At the r2SCAN molecular dynamics level, the recoil ejection of Zn from the surface of bare zinc-blende ZnS(110) (Zn sitting 0.56 Å below the top atom, 3-fold coordinated to substrate S, one run after a 7.413 eV kick straight out along the normal, lateral cell area 1.22 nm², 0 K) shows an atomic-sphere magnetic moment of the Zn at t = 125.52 fs of 0.28 μ_B and an atomic-sphere magnetic moment of the Zn at t = 180.72 fs of 0.05 μ_B.